First-principles data

When PbHg3CdZn4Sn3O16 (P1) is calculated with r2SCAN, without spin-orbit coupling, over all directions, the CBM effective mass is 0.17 mₑ. We ran HSE06 with spin-orbit coupling where it matters, over all directions on HgTe (P3221) and found that its CBM effective mass is 0.27 mₑ. In experiments on HgTe (cubic, F-43m), the electron mass is 0.03 m_e.